DFT results

According to DFT-PBE, Ba3Ti2SnO9 in P4/mmm, #123 (at 12 GPa) (remark: doubtful) has a harmonic mean of the directional hole effective masses of 1.148 mₑ.
At the WC level, In2GaP3 in P3m1 shows a harmonic mean of the directional hole effective masses of 0.131 mₑ.